{"formula": "Li2Ba2Ge3", "sg": "Cmcm, #63", "xc": "PBE", "calculated electronic band gap [eV]": 0.00}
{"formula": "Li2PbF6", "sg": "R-3, #148", "xc": "HSE06", "calculated electronic band gap [eV]": 5.28}